DFT results

crystal, symmetry, case, functional, remark, result, expt.
monoclinic Li2TeIBr5, No. 8, -, MACE-MPA-0+D3(BJ) (machine-learned potential), -, bulk elastic modulus 16 GPa, -
trigonal Au2V4CN, No. 164, -, r2SCAN+SOC, -, mean atomic volume 12 Å³ per atom, -
rhombohedral Pb2CGe, No. 160, -, PET-OMAD-S (machine-learned potential), -, E_f 1.0 eV atom⁻¹, -
tetragonal InLiSe2, No. 141, -, r²SCAN, -, ρ 5.294 g/cc; mean NN distance 2.697 Å; lattice parameter a 5.608 Å; cell length c 11.16 Å; mean distance between the selenium site and the 5 closest atoms 2.778 Å, "InLiSe2 (orthorhombic, Pna21): density 4.47 g/cm³"
rhombohedral Cu3Ca2Si, No. 166, on the lattice of Ca2Ir3Si, r²SCAN, -, calculated electronic band gap 0.0 eV, -
MgCd2ZnS4, R3m, -, r²SCAN, -, average electron effective mass 0.19 m_e, -
Nb3CN2, Amm2, -, PBEsol, -, electron-phonon resistivity at 300 K 24 uOhm cm, -
monoclinic Pt2MoS6, No. 12, -, r²SCAN, -, net magnetic moment μ 0.2 μ_B/atom, -
Zr4PdHg, P4/mmm, -, SevenNet-l3i5 (machine-learned potential), -, E_f -0.3 eV atom⁻¹, -
AgZn2InS4, I-42m, -, PBEsol+D3(BJ), without LO-TO splitting, top zone-centre optical mode 347 cm^-1, -
monoclinic ordered SrSe0.2S0.6Te0.2, No. 8, -, PBEsol, -, mean atomic volume 29 Å³ per atom, -
trigonal ReVS3Se, No. 156, -, r²SCAN, "doubtful: a missing or small moment may come from starting with too little spin, or none", mean density of states in a window of roughly ±0.2 eV centred on EF 0.876 states/eV per atom, -
orthorhombic TiZrMgO5, No. 36, at 2 GPa, r²SCAN, -, lowest zone-centre optic mode frequency (negative when imaginary) 99.33 cm^-1; direction-averaged optical dielectric constant 4.157; zero-frequency electronic refractive index (directional average) 2.039, -
monoclinic MoRe2S5Se, No. 8, -, rVV10, -, lowest zone-centre optic mode frequency (negative when imaginary) 89.76 cm^-1, -
2H-NbS2, No. 194, -, MS1, -, mean density of states in a window of roughly ±0.2 eV centred on EF 0.885 states/eV per atom, -
SnSi3, P-6m2, on the lattice of GeSi3, PBEsol, -, mean density of states in a window of roughly ±0.2 eV centred on EF 0.135 states/eV per atom, -
cubic CuRhAgSi, No. 216, -, HSE06, -, E_f -0.2 eV atom⁻¹, -
hexagonal Mn2Ni3Y, No. 191, -, PBEsol+SOC, -, net magnetic moment μ 1.3 μ_B/atom, -
rhombohedral Cd2NH, No. 166, -, LDA, -, lowest zone-centre optic mode frequency (negative when imaginary) -551.8 cm^-1, -
trigonal Cd2BaO3, No. 164, -, RPA@r2SCAN, -, E_f -1.7 eV atom⁻¹, -
Li5Pt, P4/mmm, -, LDA, -, mean density of states in a window of roughly ±0.2 eV centred on EF 0.365 states/eV per atom, -
trigonal HfSn2S3Se3, No. 156, -, r2SCAN+D3(BJ), -, lowest zone-centre optic mode frequency (negative when imaginary) 18.13 cm^-1, -
trigonal Cd2MgS3, No. 164, +3% biaxial strain in the (0001) plane, LDA, -, E_strain 14.23 meV/atom; avg. in-plane stress (+ = tension) 4.008 GPa, -
orthorhombic ordered Zr0.5Ti1.5N, No. 74, at 8 GPa, r²SCAN, -, lowest zone-centre optic mode frequency (negative when imaginary) 63.23 cm^-1, -
tetragonal Rb2N3I, No. 127, -, PBEsol, -, E_f -0.7 eV atom⁻¹, -
rhombohedral ordered Sc0.8Ga0.2N, No. 166, -, PBEsol, -, calculated electronic band gap 0.3 eV, -
rhombohedral RhNaCl6, No. 148, -, PBEsol, -, E_f -0.7 eV atom⁻¹, -
tetragonal Zr5HfN6, No. 123, -, r²SCAN, -, mean atomic volume 12 Å³ per atom, -
Cu2ZnSnSe3Te, Cm, -1.2% biaxial strain in the (001) plane, r²SCAN, without LO-TO splitting, top zone-centre optical mode 223 cm^-1, -
V5Cu, Cmmm, -, PBEsol, -, polycrystalline longitudinal elastic wave velocity vl 6.202 km s⁻¹; aggregate shear-wave velocity VS 2.841 km s⁻¹; Debye temperature from elastic constants 408.9 K, -
cubic HgCu2Zr, No. 225, -, PBEsol, -, mean atomic volume 16 Å³ per atom, -
orthorhombic InAg2Ba2, No. 71, -, HSE06, -, mean density of states in a window of roughly ±0.2 eV centred on EF 0.604 states/eV per atom, -